Computed values

Crystal & Space group & System & Functional & Remark & Energy relative to its best terrace site [eV] \\
\hline
Rh & Fm$\bar{3}$m & atomic N adsorbate on the (111)-oriented surface, N in an hcp site at the close-packed B-type step (triangular microfacet) of unreconstructed vicinal (332), coordinated to 1 step-edge Rh and 2 terrace Rh, terrace width 12.3 Å, one N per 8.0 Å of step & r2SCAN+rVV10 on rescaled PBEsol geometries & not checked against measurements; run without spin, though the metal is nearly magnetic & 0.10 \\
Cu & Fm$\bar{3}$m & atomic B adsorbate on the (111)-oriented surface, unreconstructed stepped (332), close-packed B step with triangular microfacet, terraces of 11.7 Å, fcc-hollow B midway across the terrace, bonded to 3 terrace Cu, B spaced 7.6 Å along the step & GGA-PBEsol & not checked against measurements & 0.01 \\